At the optB88-vdW//rev-vdW-DF2 level, the reaction CH3CH2CH2C* → CH3CH2CHC* + H* on Si-terminated CoSi2(111) (remark: not checked against measurements) shows a reaction energy relative to isolated adsorbed species, without coadsorbate interactions of -0.09 eV.
According to rev-vdW-DF2//r²SCAN+rVV10, NH3 adsorbed on hydroxylated wurtzite ZnO(0001), with 5.6 bridging OH per nm² (coverage 0.92 per nm², intact) (remark: not checked against measurements; the slab has an unscreened polarization field; a bond of the surface opens) has an adsorption energy, negative when adsorption is favourable of -1.12 eV.